Calculated properties

Crystal & System & Functional & Remark & Result \\
\hline
pristine Al(110) after an uptake of 2.2 Br atoms nm⁻² & recoil ejection of Br from the surface, topmost Br, bonded to 1 surface Al atom, initial velocity along the outward normal, 0.90 nm² supercell, T = 0 K & r2SCAN molecular dynamics & this method missed its lab check on differences between elements' cohesive energies & threshold recoil energy (at which the Br leaves as BrAl) 3.30 eV \\
diffusion of the pair of substitutional Mn and a vacancy on Al sites along the Σ3 (111)[1-10] symmetric tilt grain boundary in CsCl-type RhAl & - & RPBE & not checked against measurements & migration barrier (along [1-10]) 2.23 eV; migration barrier (along [11-2]) 2.23 eV; migration barrier in the easiest direction minus the bulk's -0.25 eV; migration barrier in the easiest direction minus the bulk's, plus the segregation energy -1.00 eV \\